First-principles data

Within PBEsol on HSE06 geometries, the F–F complex (FO–FO) in quartz-type GeO₂ (charge -1, spin 1/2, about C1 symmetry, nucleus: Ge with 2 O at 1.82 Å, 1 F at 1.83 Å and 1 Ge at 2.67 Å, with the most spin) (remark: this charge is never the stable one) is found to have a ⁷³Ge quadrupolar coupling constant of 48.0 MHz and a Voronoi atomic spin population ρ of 0.258 electrons.

Ge on La's site next to interstitial O in hexagonal La2O3 (space group P-3m1) (charge 0, spin 1/2, about C1 symmetry, nucleus: Ge with 4 O at 1.76 to 1.78 Å, part of the defect, 3.1 Å from the atom with the most spin) was studied in r²SCAN on HSE06 geometries (remark: this charge is never the stable one), where its ⁷³Ge quadrupolar coupling constant equals -10.6 MHz and its Voronoi atomic spin population ρ equals -0.003 electrons.